crystal & system & functional & remark & bond length Cl-Al [Å] & bond length Cl-Hf (to the surface) [Å] & height above the adsorbate-free surface's top heavy atom [Å] \\
\hline
a-HfO₂ (6.7 F/nm²) & Cl atom (bonded to Al, and to Hf of the surface; one of 2 alike) of intact adsorbed AlCl3, coverage 0.84 per nm² & r2SCAN+rVV10 & one small patch, and a learned potential made the glass; the surface is metastable, as it has a lower form & 2.15 & 2.77 & 0.0 \\